amorphous InGaZnO4 generated with a cooling rate of 3 K/ps, O atom (bonded to 2 In and 2 Zn; 3.64 Å from the defect) at an O vacancy holding one H (charge +1; as H on metal; the missing O was bonded to 1 Ga and 2 Zn; nearest metals Ga at 1.5 Å, Zn at 2.0 Å, Zn at 2.6 Å, Ga at 2.9 Å and Ga at 2.9 Å) | HSE06 on r²SCAN geometries (remark: such values missed their lab check; a learned potential made the glass; includes a lasting rearrangement of the glass) | ¹⁷O quadrupolar coupling constant C_Q: -2.21 MHz